Calculated properties

Formula & Functional & Remark & Activation barrier relative to the adsorbed reactant [eV] \\
\hline
the reaction CH3C(CH2)CHC(CH2)(CH3)O* → CH3C(CH)CH2* + CH3C(CH2)O* on Ru(10-15) & r2SCAN+rVV10//rev-vdW-DF2 & the same calculation in rev-vdW-DF2 missed its lab check & 0.73 \\